DFT results

- LiFe4N4 (P21/m): r²SCAN mass per unit volume 4.91 g/cc, energy above the convex hull of competing phases 105 meV per atom, E_coh per atom 4.51 eV atom⁻¹, D(E_F) 0.24 per eV per atom
- Ca2FeNbO6 (calcium iron niobium oxide) (P1): r²SCAN (remark: not an altermagnet) current spin polarization along the optimal direction 0.00 %, maximum altermagnetic splitting ΔE_max 0.00 eV, mean altermagnetic spin-splitting energy ⟨ΔE⟩ 0.000 eV